Computed values

- CuGa2O4 in I4_1/amd, #141: r2SCAN bulk modulus B0 186 GPa
- Sc2Au in Pnma, #62: r2SCAN bulk modulus B0 91 GPa
- CaPtIn2 in Cmcm: r2SCAN bulk modulus B0 75 GPa
- C5H5AgN2O2 in P21/c: r²SCAN+rVV10 bulk modulus B0 30 GPa
- CaSn(AsO4)2 in C2/m, #12: r2SCAN bulk modulus B0 65 GPa
- Tl2CS3 in C2/c, #15: r²SCAN+rVV10 bulk modulus B0 20 GPa
- Cs3ScSb2 in Ibam, #72: r²SCAN+rVV10 bulk modulus B0 14 GPa
- Pd4In3Ga in R3: r2SCAN bulk modulus B0 126 GPa